1. AlMe3 adsorbed on bare TiN(111), ending in Ti, coverage 1.08 per nm², intact: r2SCAN+rVV10 (remark: the program warned about an electronic state; the slab's magnetism is unchecked; the slab's magnetism is probably much exaggerated; at best metastable, as a reacted form is lower in r2SCAN+rVV10) d_min(Al_ads-Ti_surf) 2.69 angstrom, d_min(C_ads-Ti_surf) 2.37 angstrom, d_min(H_ads-Ti_surf) 2.01 angstrom, largest change in aluminum-carbon bond length on adsorption 0.175 angstrom, largest change in carbon-hydrogen bond length on adsorption 0.141 angstrom
2. adsorbed AlHF2 on Al-terminated Al3Ti(110): rev-vdW-DF2 d_min(Al–Ti), adsorbate Al to surface Ti 2.81 angstrom, shortest bond from adsorbate Al to surface Al 2.85 angstrom, d_min(F–Al), adsorbate F to surface Al 1.89 angstrom, intra-adsorbate Al–F bond length 1.86 angstrom, intra-adsorbate Al–H bond length 1.59 angstrom
3. AlCpI adsorbed on Al-terminated γ-TiAl(110): rev-vdW-DF2 d_min(Al–Ti), adsorbate Al to surface Ti 2.57 angstrom, shortest bond from adsorbate Al to surface Al 2.79 angstrom, d_min(I–Al), adsorbate I to surface Al 2.79 angstrom, longest aluminum-carbon bond length in the adsorbate 2.54 angstrom, largest C-C bond length inside the adsorbate 1.46 angstrom, intra-adsorbate Al–I bond length 2.90 angstrom
4. AlEt3 adsorbed on bare Ti(0001), coverage 0.84 per nm², intact: rev-vdW-DF2 (remark: the program warned about an electronic state; at best metastable, as a reacted form is lower in r2SCAN+rVV10) d_min(Al_ads-Ti_surf) 2.69 angstrom
5. AlEt3 adsorbed on bare C54-TiSi2(001), coverage 0.64 per nm², intact: r2SCAN+rVV10 (remark: the thin slab distorts; the surface is metastable, as it has a lower form) d_min(Al_ads-Ti_surf) 2.97 angstrom, d_min(C_ads-Ti_surf) 2.46 angstrom, d_min(Al_ads-Si_surf) 2.54 angstrom, d_min(H_ads-Ti_surf) 2.06 angstrom, largest change in aluminum-carbon bond length on adsorption 0.116 angstrom, largest change in carbon-hydrogen bond length on adsorption 0.017 angstrom